SCAN predicts that HfTa$_3$N$_4$ [P$\bar{6}$m2] (same cell size and shape as HfZr$_3$N$_4$) has a density of states within about 0.2 eV of the Fermi level of 0.321 states/eV per atom.
LDA predicts that MnTe [P6$_3$/mmc] (remark: doubtful) has a density of states within about 0.2 eV of the Fermi level of 0.240 states/eV per atom.